Calculated properties

a-In-Zn-O (cation ratio In:Zn = 1:3), Zn atom (bonded to 4 O; 3.71 Å from the defect) at an O vacancy holding one H (charge -1; as H on metal; the missing O was bonded to 2 In and 2 Zn; nearest metals Zn at 1.8 Å, In at 2.0 Å, In at 2.3 Å, Zn at 2.4 Å and Zn at 3.3 Å) | LAK on r²SCAN geometries (remark: such values missed their lab check; a learned potential made the glass; it may ionize in a larger cell; metals trap two of the electrons, and in HSE06 such forms are almost never as stable as charge +1; the sign means little, as η is near 1) | quadrupole coupling C_Q of ⁶⁷Zn -28.3 MHz
clean TiN(100) with adsorbed HfF4, intact molecule, surface coverage 0.86 nm^-2 | r²SCAN+rVV10 | shortest bond from adsorbate F to surface Ti 2.22 Å | shortest bond from adsorbate Hf to surface N 1.96 Å | largest change in Hf-F bond length on adsorption 0.128 Å
Ga adatom on free-standing DV-graphene | r²SCAN+rVV10 (remark: not checked against measurements; a trap on the path costs more to leave; leaving the opening costs more) | barrier to pass through the sheet from where it lands 0.39 eV
one K adatom on free-standing 1L 1H-MoS2 with one substitutional Re (Re_Mo), transition-state structure for through-plane migration across the sheet | r²SCAN+rVV10 | shortest K-Mo distance 2.89 Å | deformation energy of the sheet 7.45 eV